{"formula": "amorphous InGaZnO4", "case": "Zn atom (bonded to 4 O; 3.17 Å from the defect) at an O vacancy (charge +2; the missing O was bonded to 2 In and 2 Zn; nearest metals Zn at 2.0 Å, In at 2.2 Å, In at 2.5 Å, Zn at 2.6 Å and Ga at 3.1 Å)", "xc": "DFT-r2SCAN", "remark": "not checked against measurements; a learned potential made the glass; includes a lasting rearrangement of the glass; without the cell's charged background, about 0.2 eV higher per unit of positive charge; with the core hole its sign may differ", "initial-state Zn 1s core-level binding energy shift relative to the Zn average in the defect-free film [eV]": 0.50, "initial-state chemical shift of the Zn 1s XPS binding energy from the same atom's defect-free value [eV]": 0.15}